Computed values

Task: estimate the RPBE//r2SCAN+rVV10 result for the reaction O-Mg(C5H5)* + NH3 → O-Mg(NH2)* + CpH (co-reactant's ligand exchange; following O-H* + MgCp2 → O-Mg(C5H5)* + CpH; the grafted Mg is bonded to one O and one OH of the surface) on hydroxylated (101) surface of α-cristobalite SiO2, 4.9 OH nm⁻², all single silanols (slab model with a 1.63 nm² lateral cell) (remark: r2SCAN+rVV10 missed its lab check on barriers; other bonds change too).
Answer: reverse barrier height with respect to the products in their adsorbed state 1.33 eV

Task: estimate the HSE result for an O vacancy near the interface of amorphous Al2O3 on bixbyite In2O3(001) (2.5 Å into the bixbyite In2O3 from interface 2, total charge +1, reaction: H in the O vacancy → the vacancy + H on a nearby anion) (remark: one path at one site in one model; the products have a lower arrangement; not checked against measurements).
Answer: reverse activation energy 0.77 eV and reaction energy 1.00 eV

Q: What does r2SCAN+rVV10 give for a N3≡Ga• dangling bond near the SiO2/Al0.25Ga0.75N polar-face interfaces (0.6 Å into the Al0.25Ga0.75N from interface 1, the metal face, (0001), of Al0.25Ga0.75N against SiO2, total charge 0, reaction: Ga• + HF → Ga-F + H) (remark: one path at one site in one model; the released atom ends up bonded, not free; an end point may not be fully relaxed; a doubtful saddle; no saddle lies above both ends; more than one step, with one saddle converged; the path dips below its end; not checked against measurements)?
A: The reverse activation energy is 1.07 eV.

Task: estimate the r²SCAN result for a near-interface Si dangling bond with three O back-bonds at SiO2/Si-strained Si0.75Ge0.25(001) (3.6 Å into the amorphous SiO2 from interface 2, total charge 0, reaction: Si-H + H2O → Si-OH + H2) (remark: one path at one site in one model; the products have a lower arrangement; not checked against measurements).
Answer: reverse activation energy 2.00 eV and reaction energy -0.49 eV

Task: estimate the r2SCAN+rVV10 result for the reaction H* + H* → H2(g) (recombinative desorption) at two neighbouring top atoms (N-H and N-H) on H-passivated GaN(000-1) (θ_H = 0.75 ML, cell area 1.05 nm²) (remark: this method missed its lab check on barriers; a lower path may exist; a spin crossing wasn't calculated; an unconfirmed saddle; its electronic state is in doubt).
Answer: reverse barrier height with respect to the products in their adsorbed state 0.68 eV

Task: estimate the HSE result for an O vacancy near the interface of amorphous Al2O3 on amorphous InGa3Zn2O8 (2.3 Å into the amorphous InGa3Zn2O8 from interface 2, total charge +1, reaction: H in the O vacancy → the vacancy + H on a nearby anion) (remark: one path at one site in one model; the products have a lower arrangement; not checked against measurements).
Answer: reverse activation energy 0.80 eV and reaction energy 0.50 eV

Q: What does RPBE give for a Ga dangling bond (two As and one O neighbours) near the interface of Al2O3 on Ga-terminated GaAs(001) (0.8 Å into the GaAs from interface 1, the upper cation-terminated (001) face of GaAs against Al2O3, total charge 0, reaction: Ga• + H2O → Ga-OH + H) (remark: one path at one site in one model; the released atom ends up bonded, not free; an end point may not be fully relaxed; the products have a lower arrangement; not checked against measurements)?
A: The reverse activation energy is 0.30 eV.

Q: What does HSE06-D3(BJ)//r2SCAN+rVV10 give for the etch step *Al + *OH + HBr(g) → *Al-Br + H2O(g) (HBr turning OH into H2O) on slab of AlN(0001) with H2O on one quarter of the topmost Al atoms and OH on all the others (simulation box with 1.00 nm² in-plane area) (remark: not checked against measurements; a higher saddle may lie on the way; other bonds change too; the polar slab has an unscreened field; the saddle covers only a later part of the step; the saddle covers only part of the step; the saddle may be that of another motion; the surface is metastable, as it has a lower form)?
A: The energy barrier for the back reaction from the adsorbed product complex is 0.10 eV.

Q: What does HSE give for a 2Si+1Al-backed N dangling-bond trap near Si3N4 on polar-face Al0.25Ga0.75N (1.2 Å into the amorphous Si3N4 from interface 1, the metal face, (0001), of Al0.25Ga0.75N against Si3N4, total charge +1, reaction: N-H + H on an anion → bare N + H2) (remark: one path at one site in one model; an end point may not be fully relaxed; the end is hardly a minimum; more than one step, with one saddle converged; a lower spin state wasn't relaxed; not checked against measurements)?
A: The reverse activation energy is 0.03 eV.

Q: What does r²SCAN give for regular O site near the interface between amorphous In2O3 and amorphous HfO2 on top of it (4.2 Å into the amorphous In2O3 from interface 2, total charge +1, reaction: O-H → H on another O, sought towards the channel's middle) (remark: one path at one site in one model; an end point may not be fully relaxed; may include a change elsewhere in the stack; the path dips below its end; not checked against measurements)?
A: The reverse activation energy is 0.60 eV.

Task: estimate the r2SCAN+rVV10 result for the etch step (*Ge)(*Si)(*SiH)SiF + HF(g) + H2O(g) → (*Si)(*SiH)SiF2 + *GeH + H2O(g) (HF breaking the Si-Ge back bond, with H2O as the proton's relay; Ge in place of one of the site's Si neighbours) on Si(100)(2×1)-H, one H atop each dimer atom (periodic surface cell, 1.18 nm² in area) (remark: this method missed its lab check on barriers; a higher saddle may lie on the way; the saddle covers only a later part of the step; the saddle covers only part of the step).
Answer: energy barrier of the back reaction from the adsorbed products 1.23 eV

Q: What does rev-vdW-DF2//r2SCAN+rVV10 give for the reaction O-H* + AlMe3 → O-AlMe2* + CH4 (first ligand exchange) on anatase TiO2(001) surface hydroxylated with 4.7 singly coordinated (terminal) OH per nm² (slab model with a 1.28 nm² lateral cell) (remark: r2SCAN+rVV10 missed its lab check on barriers; other bonds change too)?
A: The reverse barrier height with respect to the products in their adsorbed state is 1.29 eV.

Task: estimate the HISS result for a Si-centred dangling bond with O₂Si back-bonds near the interface of SiO2 grown on Si(110) (1.4 Å into the amorphous SiO2 from interface 1, total charge 0, reaction: Si• + NH3 → Si-NH2 + H) (remark: one path at one site in one model; the released atom ends up bonded, not free; an end point may not be fully relaxed; more than one step, with one saddle converged; the path dips below its end; not checked against measurements).
Answer: reverse activation energy 0.64 eV

Task: estimate the r²SCAN result for V_O near the a-HfO2/a-InGa3Zn2O8 interface (2.0 Å into the amorphous HfO2 from interface 1, total charge +1, reaction: H in the O vacancy → the vacancy + H on a nearby anion) (remark: one path at one site in one model; may include a change elsewhere in the stack; the products have a lower arrangement; not checked against measurements).
Answer: reverse activation energy 0.19 eV and reaction energy 1.41 eV

Task: estimate the HISS result for an O vacancy near the o-Hf0.5Zr0.5O2(100)/a-Al2O3 interface (0.0 Å into the amorphous Al2O3 from interface 1, total charge 0, reaction: among the atoms of the O vacancy + H2, a step that breaks Al-H and Al-H and forms Zr-H and Hf-H) (remark: one path at one site in one model; a more direct path may be much lower; a higher saddle may be missing; more than one step, with one saddle converged; the products have a lower arrangement; not checked against measurements).
Answer: reverse activation energy 1.01 eV

Q: What does HISS give for an In dangling bond (backed by two As and one O) near the interface of HfO2 on In-terminated InAs(001) (0.3 Å into the InAs from interface 1, the upper cation-terminated (001) face of InAs against HfO2, total charge 0, reaction: In• + HF → In-F + H) (remark: one path at one site in one model; the released atom ends up bonded, not free; not checked against measurements)?
A: The reverse activation energy is 0.95 eV.

Q: What does HISS give for Si dangling bond (Ge, O, Si back bonds) near the interface in HfO2/SiO2/Si0.75Ge0.25(001) strained to match Si (0.6 Å into the Si0.75Ge0.25 from interface 1, the upper (001) face of Si0.75Ge0.25 against SiO2, total charge +1, reaction: Si-H → bare Si + H in a nearby bond) (remark: one path at one site in one model; the same calculation in HSE06 missed its lab check)?
A: The reverse activation energy is 0.91 eV.

Task: estimate the RPBE result for a regular Ge-O bond near the interface of GeO2 on Ge(001) (1.4 Å into the amorphous GeO2 from interface 1, total charge 0, reaction: Ge-O + HF → Ge-F + H-O) (remark: one path at one site in one model; may include a change elsewhere in the stack; the bonds that change differ from those named; more than one step, with one saddle converged; not checked against measurements).
Answer: reverse activation energy 0.42 eV

Task: estimate the r²SCAN result for V_O near the a-Al2O3/a-InGaZnO4 interface (0.4 Å into the amorphous Al2O3 from interface 2, total charge +1, reaction: H in the O vacancy → the vacancy + H on a nearby anion) (remark: one path at one site in one model; the products have a lower arrangement; not checked against measurements).
Answer: reverse activation energy 0.52 eV and reaction energy 1.06 eV

Q: What does r²SCAN give for a Si dangling bond (backed by three C) near the interface of SiO2 on the polar faces of 4H-SiC (0.8 Å into the 4H-SiC from interface 1, the Si face, (0001), of 4H-SiC against SiO2, total charge -1, reaction: Si-H → H in one of that atom's back bonds) (remark: one path at one site in one model; the bonds that change differ from those named; the same calculation in HSE06 missed its lab check)?
A: The reverse activation energy is 0.32 eV.

Q: What does RPBE//r2SCAN+rVV10 give for the etch step *ZrF5 + *O + HF(g) + HF(g) → *ZrF5-F + *O-H + HF(g) (HF splitting its H-F bond over ZrF5 and O, with a second HF as the proton's relay) on fluorinated monoclinic ZrO2(-111), with 18.0 F per nm² (simulation box with 1.33 nm² in-plane area) (remark: not checked against measurements; a higher saddle may lie on the way; other bonds change too; the barrier may be largely the molecule's release from another site; the product isn't quite the equation's; the saddle covers only a later part of the step; the saddle covers only part of the step; the surface is metastable, as it has a lower form)?
A: The energy barrier for the back reaction from the adsorbed product complex is 0.41 eV.

Q: What does rev-vdW-DF2//r2SCAN+rVV10 give for the etch step *WCl3 + *Cl → WCl4(g) (the W is an adatom, and takes Cl from the terrace) on W(110) with 3.5 Cl per nm² on its terrace (1.13 nm² cell) (remark: not checked against measurements; a higher saddle may lie on the way; a structure isn't fully relaxed)?
A: The energy barrier of the back reaction from the adsorbed products is 0.11 eV.

Task: estimate the r2SCAN+rVV10 result for the etch step *AlCl + *O + HF(g) + H2O(g) → *AlCl-F + *O-H + H2O(g) (HF splitting its H-F bond over AlCl and O, with H2O as the proton's relay) on chlorinated α-Al2O3(0001) (terminal Cl: 5.1 nm⁻², bridging OH: 5.1 nm⁻²) (simulation box with 1.37 nm² in-plane area) (remark: not checked against measurements; a barrierless path may exist; a higher saddle may lie on the way; the saddle covers only a later part of the step; the saddle covers only part of the step).
Answer: energy barrier for the back reaction from the adsorbed product complex 0.56 eV

Q: What does HISS give for V_O near the a-HfO2/a-SiO2 interface (1.5 Å into the amorphous SiO2 from interface 1, total charge +2, reaction: H in the O vacancy + H on a nearby anion → the vacancy + H2) (remark: one path at one site in one model; more than one step, with one saddle converged; not checked against measurements)?
A: The reverse activation energy is 1.40 eV.

Task: estimate the ωB97M-V//r2SCAN+rVV10 result for the ligand transfer F* + BCl3 → Cl* + BFCl2, which hands Cl to a top Sc atom (originally bonded to 5 F) on ScF3(100) at its fivefold site (1.62 nm² cell) (remark: r2SCAN+rVV10 missed its lab check on barriers; a higher saddle may lie on the way; a lower path may exist; the saddle covers only part of the step).
Answer: energy barrier of the back reaction from the adsorbed products 0.89 eV

Task: estimate the HSE06-D3(BJ)//r2SCAN+rVV10 result for the etch step (*N)2(*NH)SiCl + H2O(g) → (*N)2SiCl(OH)···*NH2 (H2O adding across the Si-N back bond (to *NH)) on β-Si3N4(0001) slab capped with 6.0 NH2/nm² and 6.0 NH/nm² (simulation box with 1.50 nm² in-plane area) (remark: r2SCAN+rVV10 missed its lab check on barriers; other bonds change too; the product isn't quite the equation's).
Answer: reverse activation energy 2.50 eV

Q: What does rev-vdW-DF2//r2SCAN+rVV10 give for the reaction SiH2CH3* + H* → SiH2* + CH4(g) (elimination from an adsorbed fragment; the group's CH3 leaves with the other site's H) at neighbouring atoms of two dimers in one row (Ge-SiH2CH3 and Ge-H) on otherwise H-saturated Si(001)(2×1) (slab model with a 2.36 nm² lateral cell) (remark: not checked against measurements; the path's product lies well above the lowest)?
A: The reverse barrier height with respect to the products in their adsorbed state is 0.62 eV.

Task: estimate the HISS result for V_O near the a-La2O3/a-SiO2 interface (0.5 Å into the amorphous La2O3 from interface 1, total charge +2, reaction: H in the O vacancy + H on a nearby anion → the vacancy + H2) (remark: one path at one site in one model; the end is hardly a minimum; more than one step, with one saddle converged; not checked against measurements).
Answer: reverse activation energy 0.02 eV

Q: What does HSE give for V_O near the a-Al2O3/a-SiO2 interface (2.1 Å into the amorphous Al2O3 from interface 1, total charge +1, reaction: H in the O vacancy → the vacancy + H on a nearby anion) (remark: one path at one site in one model; the products have a lower arrangement; not checked against measurements)?
A: The reverse activation energy is 0.46 eV and the reaction energy is 2.50 eV.

Q: What does HSE give for an O vacancy near the interface of amorphous Al2O3 on amorphous In3GaZn2O8 (0.6 Å into the amorphous In3GaZn2O8 from interface 2, total charge +2, reaction: H in the O vacancy + H on a nearby anion → the vacancy + H2) (remark: one path at one site in one model; the end is hardly a minimum; not checked against measurements)?
A: The reverse activation energy is 0.00 eV.

Task: estimate the RPBE result for an N dangling bond (backed by two Si) near the interface of Si3N4 on the polar faces of GaN (1.8 Å into the amorphous Si3N4 from interface 2, the N face, (000-1), of GaN against Si3N4, total charge 0, reaction: among the atoms of N• + H2, a step that breaks N-H and N-H and forms N-H) (remark: one path at one site in one model; a more direct path may be much lower; more than one step, with one saddle converged; the products have a lower arrangement; not checked against measurements).
Answer: reverse activation energy 0.06 eV

Task: estimate the LC-ωPBE result for a Ge-centred dangling bond with Si₂Ge back-bonds near the SiO2/Si0.5Ge0.5(001) interface with Si0.5Ge0.5 at its own relaxed lattice constant (0.9 Å into the Si0.5Ge0.5 from interface 1, total charge 0, reaction: Ge• + H2O → Ge-OH + H) (remark: one path at one site in one model; the released atom ends up bonded, not free; the products have a lower arrangement; not checked against measurements).
Answer: reverse activation energy 0.56 eV and reaction energy 0.69 eV